First-principles data

With r2SCAN, we obtain for the (001) surface plane of Ni₅InP [P4/mmm, No. 123] (2 Ni termination above P) a work function of 4.99 eV.